First-principles data

Within r²SCAN on r²SCAN+rVV10 geometries, an F atom (bonded to W; F-W 1.82 Å) of intact adsorbed WF6 on monoclinic HfO2(-111) fluorinated to 18.3 F atoms/nm² (adsorbed at an areal density of 0.76/nm²) (remark: the surface is metastable, as it has a lower form; a bond of the surface opens) is found to have a Bader effective charge of fluorine in the ground state of -0.55 e.